triclinic Mo4Al3Ge5 [#1]
functional: r2SCAN, with independent particles
film's extinction coefficient k at 365 nm: 2.36
film's refractive index n at 365 nm: 3.98

cubic In3TaSe4 [#217]
functional: DD-r2SCANH with spin-orbit coupling
computed band gap: 2.3 eV